Computed values

LAK on r2SCAN geometries run on amorphous In-Ga-Zn oxide (In:Ga:Zn = 3:2:1), In atom (bonded to 6 O; 3.49 Å from the defect) at an O vacancy (charge 0; the missing O was bonded to 1 In, 1 Ga and 2 Zn; nearest metals Ga at 1.7 Å, Zn at 2.0 Å, In at 2.4 Å, Zn at 2.5 Å and Ga at 3.2 Å) (remark: such values missed their lab check, which had only other elements; a learned potential made the glass) finished: ¹¹⁵In NQCC (C_Q) = 98 MHz
HSE06 on r2SCAN geometries run on amorphous In-Zn-O with In:Zn = 5:1, In atom (bonded to 5 O at 2.07 to 2.21 Å), quenched structure 7, no defects (remark: such values missed their lab check, which had only other elements; a learned potential made the glass) finished: ¹¹⁵In NQCC (C_Q) = 210 MHz